Calculated properties

B2 CoAl / DFT (PBEsol) / density of electronic states g(E) within roughly 0.2 eV on either side of the Fermi level: 0.484 states/eV per atom / average band velocity magnitude at EF: 3.105 10⁵ m/s
VIr2Zn [P4/mmm], external pressure of 8 GPa / r2SCAN meta-GGA / density of electronic states g(E) within roughly 0.2 eV on either side of the Fermi level: 0.704 states/eV per atom / average band velocity magnitude at EF: 5.189 10⁵ m/s
MgYZr2C [P4/mmm] / MS-B86bl / density of electronic states g(E) within roughly 0.2 eV on either side of the Fermi level: 0.677 states/eV per atom
TaW2N3 [R32] / DFT (PBEsol) / density of electronic states g(E) within roughly 0.2 eV on either side of the Fermi level: 0.443 states/eV per atom / Voigt–Reuss–Hill shear modulus: 208.7 GPa / Hill-averaged Young's modulus: 531.7 GPa / elastic constant C11: 677.8 GPa / elastic constant C12: 207.1 GPa / elastic constant C13: 246.5 GPa